Computed values

When a (100) slab of tetragonal Mg2Zn3Se5 (I-4m2) (4.1 Å thin film) is calculated with WC, the VBM depth below vacuum is 6.06 eV.

We ran vdW-DF-C09 on the (101) surface of Sr2La4Sn3O2 (I4/mmm) (4.8 Å film) and found that its VBM depth below vacuum is 1.73 eV.

When a (110) slab of orthorhombic CsRbTe3 (Cmc21) (20.5 Å thin film) is calculated with PBEsol, the VBM depth below vacuum is 4.01 eV.

We ran HSE06 on a (100) slab of tetragonal Ga2Al3Sb5 (I-4m2) (4.3 Å thin film) and found that its VBM depth below vacuum is 5.43 eV.